Calculated properties

- GB diffusion of Zr in bcc Mo (along the Σ5(310)[001] STGB): r²SCAN (remark: this method missed its lab check) Zr_Mo–V_Mo pair migration barrier along [001] 2.43 eV, Zr_Mo–V_Mo pair migration barrier along [1-30] 2.71 eV